[RPBE on rescaled rev-vdW-DF2 geometries] Nb in place of one Mo atom 5.0 Å below the Si-terminated tetragonal MoSi2(112) surface (remark: the same calculation in rev-vdW-DF2 missed its lab check on pure metals): E_sub (Nb replacing Mo, solid Nb and Mo as references) = 0.27 eV
[r2SCAN] amorphous ternary oxide containing indium and gallium in a mole ratio of 1 to 1, In atom (with a share of the trapped electrons; neighbours O at 2.11, 2.16, 2.19 and 2.44 Å; nearest metal Ga at 2.57 Å; 1.87 Å from the defect) at an O vacancy with one H 2.4 Å away (charge -1; as H on metal; the missing O was bonded to 1 In and 2 Ga; the metals nearest to the vacant site are Ga at 1.3 Å, In at 1.9 Å, Ga at 2.2 Å, Ga at 3.6 Å and In at 3.6 Å) (remark: such values missed their lab check, which had only other elements; a learned potential made the glass; metals trap two of the electrons, and in HSE06 such forms are almost never as stable as charge +1): C_Q (e²qQ/h) of ¹¹⁵In = -364 MHz, asymmetry parameter η of the electric field gradient tensor = 0.72
[r2SCAN+rVV10 on rescaled rev-vdW-DF2 geometries] outward diffusion of H at the stepped Ir(211) surface, the most weakly bound atom of an adsorbed layer of 15.1 H atoms/nm² (11 per cell), with the others left on the surface, from its most stable site 2.15 to 4.3 Å deep to that up to 2.15 Å deep (remark: not checked against measurements; not the effective barrier, as the route passes a lower minimum that would trap the atom): saddle-point energy relative to the initial site, ZPE not included = 0.20 eV
[PBEsol + harmonic transition-state theory on rescaled r2SCAN geometries and vibrations] single B atom inserted into amorphous Al60Ti40, average over simulation cells, without tunneling correction (remark: not checked against measurements; a site's energy may be too low, if the glass itself settled; a most stable site has a host atom moved to another place, and a lower one may have been missed; a learned potential made the glass; may be off by several orders of magnitude): decadic logarithm of the 25 °C diffusion constant in m²/s = -42.0, decadic logarithm of the 100 °C diffusion constant in m²/s = -34.8, decadic logarithm of the 400 °C diffusion constant in m²/s = -22.2
[PBEsol on HSE06 geometries] polar orthorhombic HfO2 (Pca21, no. 29), Ti_Hf–F_O complex, charge -1, spin 1, on the O site with 3 Hf at a mean 2.10 Å, about C1 symmetry, nucleus: Hf with 7 O at 2.06 to 2.22 Å, 3.37 Å from the atom with the most spin (remark: the electron may be partly the host's own): integrated spin magnetization in the atom's Voronoi volume = 0.023 electrons
[DD-r2SCAN] wurtzite GaN (P63mc), Li on Ga's site next to O on N's site, net spin 1 μB at charge 0 and 0 μB at charge -1 (remark: from an extrapolated curve; such barriers missed their lab check, and real ones can be far lower): Marcus barrier for electron capture in charge state 0 = 1.16 eV, classical barrier to hole trapping by the defect in charge state -1, from configuration-coordinate curves = 0.05 eV, hole capture barrier from Marcus theory (initial charge state -1) = 0.02 eV
[RPBE] transport of a substitutional Ti atom with an accompanying vacancy on the Rh sublattice along the Σ3 (112)[1-10] symmetric tilt grain boundary of CsCl-prototype RhAl (remark: not checked against measurements; a path might leave an antisite behind; not relaxed in its magnetic state): ΔEm ([11-1]) = 3.34 eV, migration barrier along the easiest direction, referenced to bulk = -0.66 eV, migration barrier in the easiest direction minus the bulk's, plus the segregation energy = -1.47 eV
[r2SCAN] ZB GaAs, Zn_Ga–N_As complex, charge -1, atom: N with 3 Ga at 2.02 Å and 1 Zn at 2.12 Å, part of the defect: ground-state q_Bader(N) = -1.37 e
[r2SCAN ΔSCF on r2SCAN+rVV10 geometries] bare Pt(111), C atom (in C2H6In; bonded to 3 H and In; one of 2 alike) of the adsorbed product of the step InMe3 → InMe2* + Me*, coverage 0.94 per nm² (remark: not checked against measurements; the program warned about the relaxation's electronic state; the product may have lower forms): C 1s CLS (ref.: C bonded to 3 H and In in InMe3 gas, WF of adsorbate-free surface added) = -1.09 eV, initial-state part of the C 1s shift (relative to C bonded to 3 H and In in gaseous InMe3, after adding the adsorbate-free surface's work function) = 1.18 eV, final-state (screening) part of the C 1s shift (relative to C bonded to 3 H and In in gaseous InMe3, after adding the adsorbate-free surface's work function) = -2.27 eV
[rev-vdW-DF2 with HSE06 band edges] MgZnSe2 (P-4m2, no. 115), Ag_Mg defect, ordered alloy, elemental reference states for all atomic chemical potentials (remark: not checked against measurements): formation energy with the Fermi level at midgap = 2.96 eV, most stable charge state with the Fermi level at midgap = -1 e
[r2SCAN ΔSCF on r2SCAN+rVV10 geometries] clean Mo(110), C atom (bonded to 3 H and Zn, and to Mo of the surface) of intact adsorbed ZnMe2, adsorbed at an areal density of 0.89/nm² (remark: not checked against measurements; at best metastable, as a reacted form is lower): ΔBE(C 1s) + Φ(adsorbate-free surface), relative to C coordinated to 3 H and one Zn in gaseous ZnMe2 = -1.67 eV, initial-state part of the C 1s shift (relative to C bonded to 3 H and Zn in gaseous ZnMe2, after adding the adsorbate-free surface's work function) = 1.21 eV, final-state (screening) part of the C 1s shift (relative to C bonded to 3 H and Zn in gaseous ZnMe2, after adding the adsorbate-free surface's work function) = -2.88 eV
[RPBE at r2SCAN's lattice] zinc-blende GaP (F-43m), N on P's site next to interstitial H, charge +1, C3v symmetry, local vibrational mode: the 2nd highest of 4, a bend or wag of H across its bond to N, 2-fold degenerate: harmonic vibrational frequency (64-site supercell, single k-point) = 844 cm⁻¹
[PBEsol] zinc-blende ZnS, B_i defect, at the lowest point of the migration energy curve (remark: a rival form or path lies close; not checked against measurements): lowest principal value of the force dipole tensor at defect charge q = +3, Fermi level at the top of the valence band (positive when it dilates the crystal) = 18.3 eV, middle principal elastic dipole moment at charge +3, Fermi level at VBM (sign convention: positive expands the crystal) = 18.3 eV, largest eigenvalue of the defect force-dipole tensor at charge +3, with the Fermi level at the valence band edge (positive when the defect expands the lattice) = 20.7 eV
[rev-vdW-DF2] (101)-oriented alpha-cristobalite SiO2 with 4.9 Q3 Si-OH surface sites per nm², band of the Si-O stretch of OH bonded to Si (mixed with the bend of OH bonded to Si; motion of the slab's own bonds; the lower in wavenumber of 2 such; 3 modes per cell) at the reacting site before the step Sn-O-H* + HfCl4 → Sn-O-HfCl3* + HCl (earlier: SnCl4 binds at O-H and loses Cl as HCl, then H2O replaces the grafted group's Cl with OH, releasing HCl (three times)), computational cell 1.6 nm² in area (remark: not checked against measurements): out-of-plane IR intensity per cell = 300 km/mol
[rev-vdW-DF2] Si2Cl6 adsorbed on Si-terminated PtSi(011) (axes b < a < c) precovered with 3.8 CH2CHCH2 per nm², slab area 1.58 × 10⁻¹⁴ cm² per cell: net Bader charge of the adsorbate = -0.02 e, work function change upon adsorption, ΔΦ = 0.00 eV, harmonic ν_max of the adsorbate = 590 cm⁻¹
[transition-state theory with Eckart tunneling on CCSD(T)//ωB97X-D3(BJ)] SiH2I2 + SiCl4 → SiHClI2 + SiHCl3 (gas-phase ligand exchange) (remark: not checked against measurements; its basis overbinds saddles with such heavy atoms, so the barrier is probably too low): base-10 logarithm of the limiting high-pressure rate constant k∞ in cm³ molecule⁻¹ s⁻¹ at 100 °C = -41.3, base-10 logarithm of the limiting high-pressure rate constant k∞ in cm³ molecule⁻¹ s⁻¹ at 200 °C = -35.9, base-10 logarithm of the limiting high-pressure rate constant k∞ in cm³ molecule⁻¹ s⁻¹ at 300 °C = -32.3, base-10 logarithm of the limiting high-pressure rate constant k∞ in cm³ molecule⁻¹ s⁻¹ at 400 °C = -29.8
[r2SCAN] zinc-blende AlAs (F-43m), O on As's site next to O on As's site, charge +2, C2v symmetry, local vibrational mode: the 7th highest of 10 found about its light atoms, in a phonon gap (remark: its lab check passed, but had no case like this; further local modes may be missing): change in harmonic vibrational wavenumber when oxygen-18 replaces both oxygen-16 atoms of the defect = -7.2 cm⁻¹
[LAK on r2SCAN geometries] In-Ga-Zn oxide (amorphous, 1:2:1 metal atomic ratio), O atom (bonded to 1 In, 1 Ga and 2 Zn at 1.88 to 2.48 Å), non-defective cell, melt-quench realization 6 (remark: such values missed their lab check; a learned potential made the glass; the sign means little, as η is near 1): ¹⁷O QCC (C_Q) = 1.71 MHz
[r2SCAN] oxygen interstitial defect in amorphous In-Ga-Zn oxide of metal composition In:Ga:Zn = 1:1:2, charge -2, as an oxide ion, with O bonded to Ga at 1.82 Å, Zn at 1.89 Å, Zn at 1.98 Å (remark: a learned potential made the glass): highest defect-mode frequency in the harmonic, fixed-host approximation = 660 cm⁻¹, net Bader charge of that oxygen atom = -1.29 e
[r2SCAN on HSE06 geometries] tetragonal SrTiO3 (I4/mcm, no. 140), H_i–Mg_Ti complex, charge 0, spin 1/2, about C1 symmetry, nucleus: O with 1 H at 1.82 Å, 1 Ti at 1.86 Å, 1 Mg at 2.07 Å and 3 Sr at 2.71 to 2.92 Å, 2.76 Å from the atom with the most spin (remark: this charge is never the stable one; some of the distortion may be the host's own): ¹⁷O nuclear quadrupole coupling e²Qq/h = 1.09 MHz, integrated spin magnetization in the atom's Voronoi volume = 0.065 electrons
[PBEsol on r2SCAN geometries] amorphous Si2N2O with one added W atom, most stable site in each amorphous cell, cell-averaged (remark: not checked against measurements; a learned potential made the glass; the guest binds to a flaw of the glass in some cells; this method may prefer other sites; inside a band): (2+/3+) level relative to the valence band maximum = -0.23 eV
[HSE06 ΔSCF on r2SCAN+rVV10 geometries] pristine β-Si3N4(0001), F atom (in C2F2; bonded to C; F-C 1.35 Å) of reacted hexafluorobutadiene (split into C2F3 (on N and Si), C2F2 (on N and Si) and F (on Si)), adsorbed at an areal density of 0.67/nm² (remark: not checked against measurements; the surface is metastable, as it has a lower form; other products may be lower): ΔBE F 1s vs. gaseous C4F6 reference (F bonded to C, r(F–C) 1.35 Å) = -1.77 eV
[harmonic transition-state theory on rev-vdW-DF2] the reaction MoF6* + Si* → MoF5* + SiF* on Si-terminated Mo3Si(110) precovered with 8.9 Si per nm², 1.35 nm² cell (remark: this method missed its lab check on clean surfaces' barriers; the barrier may be far too high, as the path may not begin at the reactant's lowest pose; the barrier may be too low, as DFT didn't follow the whole path; DFT didn't follow the whole path; may be too fast, as any rise to the separated fragments isn't counted): log10 of the site-normalized forward rate constant in s⁻¹ at unit coverages, 200 °C = 0.9, log10 of the site-normalized forward rate constant in s⁻¹ at unit coverages, 300 °C = 3.1, log10 of the site-normalized forward rate constant in s⁻¹ at unit coverages, 400 °C = 4.5
[r2SCAN ΔSCF] In-Ga-Zn oxide (amorphous, 1:3:6 metal atomic ratio), O atom (neighbours Ga at 1.83 Å (which has 4 O), Zn at 1.90 Å (4 O), Zn at 2.08 Å (4 O); 2.6 Å from the defect) at an O vacancy with one H 2.5 Å away (charge -1; as H on metal; the missing O was bonded to 1 Ga and 2 Zn; the metals nearest to the vacant site are Zn at 1.3 Å, Ga at 1.7 Å, Ga at 2.8 Å, Zn at 2.9 Å and Zn at 3.4 Å) (remark: not checked against measurements; a learned potential made the glass; metals trap two of the electrons, and in HSE06 such forms are almost never as stable as charge +1; without the cell's charged background, about 0.2 eV higher per unit of positive charge): O 1s core-level shift (CLS) from the mean O binding energy in the pristine film = -0.52 eV